{"compound": "monoclinic HfO2", "space_group": "P21/c", "system": "F on O's site next to N on O's site, charge +1, spin 1/2, on the O site with 3 Hf at a mean 2.08 Å and the O site with 3 Hf at a mean 2.08 Å, about C1 symmetry, nucleus: Hf with 6 O at 2.04 to 2.23 Å and 1 N at 2.12 Å, 2.12 Å from the atom with the most spin", "method": "r2SCAN on HSE06 geometries", "remark": "this charge is never the stable one; the isotropic part lacks core polarization", "isotropic hyperfine coupling constant of ¹⁷⁷Hf [MHz]": -27.4, "dipolar ¹⁷⁷Hf hyperfine coupling constant T (A∥ = a_iso + 2T) [MHz]": -0.88}